{"compound": "Co monomer on Al(111) with a quarter of the first-layer atoms replaced by In", "method": "transition-state theory on RPBE with r2SCAN+rVV10's prefactor", "remark": "not checked against measurements; the adatom is metastable, as it's lower once it enters or rearranges the surface; functionals disagree on its spin; the added element's arrangement is assumed; the prefactor is assumed, and may be tenfold off", "rate constant k_ex(25 °C) per path for exchange with a surface atom [s⁻¹]": 7100, "rate constant k_ex(100 °C) per path for exchange with a surface atom [s⁻¹]": 400000, "rate constant k_ex(250 °C) per path for exchange with a surface atom [s⁻¹]": 3.9e+07, "rate constant k_ex(400 °C) per path for exchange with a surface atom [s⁻¹]": 5e+08}
{"compound": "gallium(III) arsenide", "system": "substitutional Ni impurity at the Ga site, charge q = 0, 2S = 3, n_def = 1×10²⁰ cm⁻³, T = 300 K, BTE-RTA", "method": "HSE06 (partly with r2SCAN force constants) + T-matrix and Boltzmann transport", "remark": "the same calculation in r2SCAN missed its lab check; leaves out scattering by the defect's spin or reorientation; from a small supercell, whose images affect the defect strongly", "phonon frequency f_50 at 50% of the accumulated κ_ph [THz]": 1.9, "phonon mean free path at 50% cumulative thermal conductivity [nm]": 120}
{"compound": "amorphous indium gallium zinc oxide with an atomic ratio of In:Ga:Zn = 4:1:1", "system": "O atom (bonded to 4 In; 2.78 Å from the defect) at an O vacancy holding one H (charge +1; as H on metal; the missing O was bonded to 4 In; nearest metals In at 2.1 Å, In at 2.3 Å, In at 2.5 Å, In at 2.6 Å and Ga at 3.3 Å)", "method": "r²SCAN", "remark": "not checked against measurements; a learned potential made the glass; without the cell's charged background, about 0.2 eV higher per unit of positive charge; with the core hole its sign may differ", "ΔE_B(O 1s, initial state) with respect to the pristine-film O average [eV]": 0.18, "O 1s binding energy shift in the initial-state approximation, relative to the same atom without the defect [eV]": 0.09}
{"compound": "elementary step AlCl3* → AlCl2* + Cl* on the Al/Ni-terminated NiAl(110) surface precovered by 1.2 iPr-amd nm⁻²", "system": "1.64 nm² cell, iPr-amd: N,N'-diisopropylacetamidinate", "method": "optB88-vdW//rev-vdW-DF2", "remark": "the same calculation in rev-vdW-DF2 missed its lab check on clean surfaces' barriers; the barrier may be too high, as the path starts above the reactants' lowest state; the clean surface's cell may differ in width", "ΔE_a,app (covered − clean), with gas-phase reference states [eV]": 0.14}
{"compound": "Si(100)-(2×1), with one Cl on each dimer atom", "system": "one impact of a neutral 5 eV F atom, incident along the normal, on a line that passes 1.91 Å from Si 1.2 Å below the top and 0.14 Å from Si 2.5 Å below the top, slab at 0 K", "method": "r2SCAN molecular dynamics", "remark": "one trajectory, not a mean", "largest depth attained by F along the inward normal from the uppermost host atom (negative above it) [Å]": 1.24, "projectile–Cl distance of closest approach [Å]": 2.58, "projectile–Si distance of closest approach [Å]": 1.37}
{"compound": "cleavage of the Al–As bond by HF in water for the AlCl2(H2O)-AsH2 cluster model of AlAs", "system": "microsolvated by 3 additional H2O, c(etchant) = 1 mol/L, direct path without an adduct", "method": "r2SCAN-D4/SMD//B3LYP-D4", "remark": "this method missed its lab check; includes the metal's uptake of water; the metal may hold too few waters", "relative Gibbs energy of the pre-reactive complex (25 °C, separated reactants as zero) [kJ/mol]": -6.0, "Gibbs free energy of the first transition state (H transfer) relative to the separated reactants at 25 °C [kJ/mol]": 10.3, "ΔG(intermediate) vs. separated reactants (bond intact, no new ligand on the metal except H2O, 25 °C) [kJ/mol]": -65.5, "Gibbs energy of the second transition state relative to the separated reactants (Al-F forms, Al-As breaks and 2 H transfers, 25 °C) [kJ/mol]": 0.9, "Gibbs energy ΔG of the post-reactive complex relative to the reactants at infinite separation (25 °C) [kJ/mol]": -114.4}
{"compound": "gas-phase dissociative ionization e⁻ + CoFCl(tmeda) → CoF(tmeda) + Cl⁺ + 2 e⁻", "system": "tmeda: tetramethylethylenediamine", "method": "r2SCAN-D4//ωB97X-D3(BJ)", "remark": "not checked against measurements", "E_th (thermochemical, 0 K) [eV]": 17.46}
{"compound": "HfZrO4", "space_group": "Pc", "system": "C on O's site next to C on O's site, polar orthorhombic phase, Hf and Zr in alternate (001) planes, charge -1, spin 1/2, on the O site with 2 Hf and 2 Zr at a mean 2.19 Å and the O site with 2 Hf and 2 Zr at a mean 2.19 Å, about C1 symmetry, nucleus: C with 1 C at 1.46 Å, 2 Zr at 2.19 to 2.21 Å and 2 Hf at 2.33 to 2.56 Å, part of the defect and with the most spin", "method": "HSE", "remark": "this charge is never the stable one", "isotropic ¹³C hyperfine coupling constant [MHz]": 26.6, "dipolar part of the ¹³C hyperfine interaction, (A∥ − A_iso)/2 [MHz]": 36.3, "N↑ − N↓ in the atom's Voronoi cell [electrons]": 0.401, "PAW-sphere s spin population of the atom [electrons]": 0.010, "atomic p spin population ρ_p (PAW sphere) [electrons]": 0.194}
{"compound": "an adatom of Ni on free-standing monolayer MoS2 (2H) under 2% biaxial tension", "method": "rev-vdW-DF2", "remark": "such values missed their lab check", "transition level ε(1+/0) measured from the VBM [eV]": -0.22, "transition level ε(1+/0) measured down from the CBM [eV]": 1.53, "(+1/0) transition level referenced to vacuum [eV]": -6.28}
{"compound": "substitutional Hf on the Mo site near the interface of amorphous HfO2 on monolayer MoS2", "system": "z = 3.0 Å into the ML MoS2 from interface 2, site with 6 S nearest neighbours", "method": "HISS", "remark": "one site in one model; shallow levels aren't counted; a broken-symmetry spin state", "ground-state charge for an electron chemical potential at the VBM of monolayer MoS2 [e]": 1, "charge state with the lowest formation energy for E_F at the CBM of ML MoS2 [e]": -2}
{"compound": "reaction Si2H6* + F* → SiH3SiH2* + HF* on Ru/Si-terminated CsCl-type RuSi(110) precovered with 12.3 F per nm²", "system": "lateral cell area: 0.97 nm²", "method": "RPBE//rev-vdW-DF2", "remark": "not checked against measurements; the surface itself rearranges; the layer rearranges into a lower form than its reference; an adsorbed state may be short-lived; it may split as it lands; a pose with a barely broken bond is lower; an adsorbate has partly split; the layer has a lower arrangement that the search missed; may include a further rebuilding of the surface", "energy change of the surface reaction, each species adsorbed on its own [eV]": 1.05}
{"compound": "a-GaZnO (Ga:Zn = 2:1)", "system": "O atom (neighbours Ga at 1.83 Å (which has 4 O), Ga at 1.85 Å (4 O), Zn at 1.97 Å (4 O); 3.06 Å from the defect) at an O vacancy (charge +2; the missing O was bonded to 3 Ga; nearest metals Ga at 2.7 Å, Ga at 2.7 Å, Ga at 3.3 Å, Zn at 3.3 Å and Ga at 3.3 Å)", "method": "LAK with a full core hole on r2SCAN geometries", "remark": "such values missed their lab check; a learned potential made the glass", "shift in the O K-edge absorption threshold with respect to the same atom without the defect [eV]": -0.12, "O K-edge XANES centroid shift (same atom, with defect minus without) [eV]": -0.01}
{"compound": "reaction Hf(CH3)2(Cp)* → Hf(CH3)(Cp)* + CH3* on Hf/N-terminated HfN(100)", "method": "rev-vdW-DF2", "remark": "this method missed its lab check; the saddle has no imaginary mode on a rigid slab", "intrinsic activation energy of the surface step, from the adsorbed reactant [eV]": 0.74}
{"compound": "B-niobia", "space_group": "C2/c", "system": "F interstitial defect", "method": "r²SCAN", "remark": "this charge state isn't settled", "Bader charge on F for defect charge state q = +5 [e]": -0.71}
{"compound": "amorphous In-Ga-Zn oxide (In:Ga:Zn = 2:1:3)", "system": "H atom (of a hydroxyl; nearest O at 1.010 and 1.61 Å; its O has Zn at 2.03 Å (which has 3 O), Zn at 2.10 Å (3 O), Zn at 2.10 Å (4 O)) at interstitial H (charge -1; as a hydroxyl; nearest metals Zn at 2.5 Å, Ga at 2.7 Å, Zn at 2.7 Å, In at 2.9 Å and In at 2.9 Å)", "method": "r²SCAN", "remark": "such values missed their lab check, which had only other elements; a learned potential made the glass; it may ionize in a larger cell; metals trap two of the electrons, and in HSE06 such forms are almost never as stable as charge +1; includes a lasting rearrangement of the glass", "²H C_Q [MHz]": 0.174, "asymmetry parameter η of the electric field gradient tensor": 0.03}
{"compound": "α-arsenic(III) selenide", "system": "substitutional Pd impurity at the As site, 4e site, 3 × Se at avg. 2.42 Å, all Δμ = 0 vs. the pure elements", "method": "rev-vdW-DF2 with HSE06 band edges", "remark": "not checked against measurements", "formation energy ΔE_f with the Fermi level at the center of the bandgap [eV]": 0.87, "q minimizing the formation energy E_f(q) at E_F = E_g/2 above the VBM [e]": 0.00}
{"compound": "oxygen vacancy (V_O) in the vicinity of the Al2SiO5/GaN(0001) interface", "system": "5.0 Å into a-Al2SiO5, interface 1 = Ga-face (0001) GaN in contact with Al2SiO5, site bonded to 2 Al + 1 Si", "method": "r²SCAN", "remark": "one site in one model; shallow levels aren't counted; a lower structure may be missing", "preferred charge state in the p-type limit (Fermi level at the GaN VBM) [e]": 2, "q(E_F = E_CBM), GaN [e]": 0.00}
{"compound": "HCOO on EtCp-precovered Rh(111) (1.9 EtCp/nm²)", "system": "lateral cell area: 1.57 nm²", "method": "r2SCAN+rVV10//rev-vdW-DF2", "remark": "the same calculation in rev-vdW-DF2 missed its lab check on clean surfaces; the slab's lower magnetic state isn't used", "ΔE_f (vs. H2O(g), CH4(g), H2(g)) [eV]": 1.14}
{"compound": "Mo(110)-(2×1) with 0.5 ML of O in threefold hollow sites", "system": "F atom (bonded to 2 Mo of the surface) of reacted ClF3 (split into Cl (on Mo) and 3 × F (on Mo)), adsorbed at a surface density of 0.89 × 10¹⁴ per cm²", "method": "r2SCAN+rVV10", "remark": "other products may be lower", "shortest F–Mo_surf bond distance [Å]": 2.07, "longest adsorbate–surface F–Mo bond [Å]": 2.14, "perpendicular height above the outermost heavy atom of the adsorbate-free substrate [Å]": 0.5}
{"compound": "hafnium monocarbide", "space_group": "Fm-3m", "system": "substitutional La impurity at the Hf site, chemical-potential range limited by precipitation of the pure elements or by vacancies forming spontaneously, without other compounds as competing phases", "method": "PBEsol on r2SCAN geometries", "remark": "not checked against measurements", "solution energy of La under Hf-rich conditions, relative to bulk La [eV]": 4.29, "solution energy of La under C-rich conditions, relative to bulk La [eV]": 3.07}
{"compound": "ClF3 on aminated monoclinic HfO2(001) bearing 3.8 nm⁻² bridging NH2 and 3.8 nm⁻² bridging OH", "system": "not dissociated, surface concentration 0.95E14 cm-2", "method": "rev-vdW-DF2//r2SCAN+rVV10", "remark": "not checked against measurements; the surface is metastable, as it has a lower form; at best metastable, as a reacted form is lower in r2SCAN+rVV10", "adsorption energy, negative when adsorption is favourable [eV]": -0.79}
{"compound": "diamond-cubic Ge", "space_group": "Fd-3m", "system": "W on Ge's site, at the measured lattice, charge -1, spin 1/2, about D2d symmetry, nucleus: W with 4 Ge at 2.44 to 2.45 Å, part of the defect and with the most spin", "method": "PBEsol on HSE06 geometries", "N↑ − N↓ in the atom's Voronoi cell [electrons]": 0.754}
{"compound": "gas-phase dissociative ionization e⁻ + La(NEtMe)2(OH) → La(NEtMe)(OH) + NEtMe⁺ (rearranged) + 2 e⁻", "method": "B2GP-PLYP-D3(BJ)//ωB97X-D3(BJ)", "remark": "not checked against measurements", "E_th (thermochemical, 0 K) [eV]": 8.60}
{"compound": "reaction N2H4* → 2 NH2* on Ru(10-15) precovered with 0.6 cymene per nm²", "system": "1.69 nm² cell, cymene: p-cymene", "method": "rev-vdW-DF2", "remark": "this method missed its lab check on clean surfaces' barriers; the search may have missed a lower arrangement of the layer", "intrinsic activation energy of the surface step, from the adsorbed reactant [eV]": 0.49, "E_a of the reverse step, with the products adsorbed apart as the reference [eV]": 2.96}
{"compound": "bond-breaking step Ir(CH2CHCH2)(CO)3* → Ir(CH2CCH2)(CO)3* + H* on oxygen-precovered iridium (211), 7.7 O nm⁻²", "system": "lateral cell area: 1.82 nm²", "method": "harmonic transition-state theory on optB88-vdW//rev-vdW-DF2", "remark": "the same calculation in rev-vdW-DF2 missed its lab check on clean surfaces' barriers; an adsorbed state may be short-lived; it may split as it lands; the barrier may be too high, as the path starts above the reactants' lowest state; may be too fast, as any rise to the separated fragments isn't counted", "log10 k_fwd (s⁻¹) at 200 °C": 4.0, "log10 k_fwd (s⁻¹) at 300 °C": 5.6, "log10 k_fwd (s⁻¹) at 400 °C": 6.7}
{"compound": "C on Ga's site with added H near the interface of Al2O3 on GaN(0001)", "system": "1.3 Å into the GaN from interface 1, the Ga face, (0001), of GaN against Al2O3", "method": "r²SCAN", "remark": "one site in one model; a metastable level in HSE06; the passivant doesn't stay bonded at the defect; the same calculation in HSE06 missed its lab check", "+1/0 CTL relative to the GaN VBM [eV]": 0.62}
{"compound": "indium(III) phosphide", "system": "substitutional Cd impurity at the In site complexed with a P antisite on the In site, charge -1, atom: Cd with 4 P at 2.53 to 2.63 Å, part of the defect", "method": "r2SCAN ΔSCF", "remark": "such values missed their lab check, which had only other elements; one k-point can split like atoms by about 0.3 eV", "Cd 3d core-level shift with respect to Cd_In in the -1 charge state [eV]": 0.17, "initial-state Cd 3d binding-energy shift with respect to the Cd_In defect with charge -1 [eV]": 0.17, "final-state component of the Cd 3d CLS (vs. Cd_In with q = -1) [eV]": 0.00}
{"compound": "bilayer of ZrSSe (S-Zr-Se from the bottom) on ZrS2 in AbC BaC stacking", "system": "stacking written from the bottom layer up, anion sites capitalized, lattice mismatch fully accommodated by strain", "method": "LDA", "remark": "not checked against measurements", "E_v vs. top-surface vacuum level [eV]": -5.886, "conduction band edge with respect to the vacuum level above the slab [eV]": -5.612}
{"compound": "dissociation of adsorbed CH2CH into CH2C* and H* on Al-terminated ZrAl3(110) (D0₂₃ structure)", "method": "rev-vdW-DF2", "remark": "not checked against measurements", "energy change of the surface reaction, each species adsorbed on its own [eV]": 0.07}
{"compound": "heavily Tl-doped Si3Ge (P-4m2) with 3.12% substitution on the Ge sublattice (3.8×10²⁰ cm⁻³)", "system": "ordered-alloy model without spin-orbit coupling, periodic arrangement of neutral dopant atoms, undoped bulk r2SCAN cell dimensions", "method": "LAK on r2SCAN geometries", "remark": "not checked against measurements", "Fermi level position below the valence band maximum [eV]": 0.170, "height of the conduction-band minimum (CBM) above the Fermi energy [eV]": 0.927}
{"compound": "hexagonal lanthanum(III) oxide", "system": "substitutional Ti impurity at the La site, spin-polarized, total moment 1 μB at charge state 0 and 0 μB at charge state -1, not the lowest-energy structure but a metastable one at charge state -1", "method": "DD-r2SCAN", "remark": "a lower electronic state was found; such values missed their lab check", "E_opt (vertical), electron photoionization to the conduction band from charge -1 [eV]": 1.64}
{"compound": "gallium(III) nitride", "system": "substitutional Zn impurity at the Ga site complexed with a vacancy on the N sublattice, net charge +1, electron spin 1/2, roughly Cs local symmetry", "method": "r2SCAN on HSE06 geometries", "remark": "this charge is never the stable one", "sum of Ga atomic spin populations [electrons]": 0.55, "sum of N atomic spin populations [electrons]": 0.37, "sum of Zn atomic spin populations [electrons]": 0.08}